BaTbAgTe3 (Cmcm) by r²SCAN+rVV10 -> valence-band separation E_v1 − E_v2 0.00 eV
CsErGeSe3 (P21/m) by r²SCAN+rVV10 -> valence-band separation E_v1 − E_v2 0.39 eV
AgCdCl3 (C2/m) by r²SCAN+rVV10 -> valence-band separation E_v1 − E_v2 0.00 eV
Fr3PaS4 (Cmmm) by r²SCAN+rVV10 -> valence-band separation E_v1 − E_v2 0.59 eV
AsOF3 (P1) by r²SCAN+rVV10 -> valence-band separation E_v1 − E_v2 0.33 eV
Sn2PoS6 (P-31m) by r²SCAN+rVV10 -> valence-band separation E_v1 − E_v2 0.61 eV
LiSrSeBr (R-3m) by r²SCAN+rVV10 -> valence-band separation E_v1 − E_v2 0.00 eV
Cs2NaAlH6 (Fm-3m) by r2SCAN -> valence-band separation E_v1 − E_v2 0.64 eV
KIn3Cr2O8(OH)6 (R-3m) by r2SCAN -> valence-band separation E_v1 − E_v2 0.13 eV
FrKPo2 (P-6m2) by r²SCAN+rVV10 -> valence-band separation E_v1 − E_v2 0.00 eV
Rb2SrCeBr8 (P2/m) by r²SCAN+rVV10 -> valence-band separation E_v1 − E_v2 0.12 eV
LaAgOSe (P4/nmm) by r2SCAN -> valence-band separation E_v1 − E_v2 0.00 eV